{"compound": "AuN2Te", "space_group": "P-1", "method": "r²SCAN+rVV10", "ΔE_hull [meV per atom]": 64, "cohesive energy [eV atom⁻¹]": 3.98, "mass per unit volume [g/cm^3]": 5.67, "formation energy with SOC [eV atom⁻¹]": 0.008}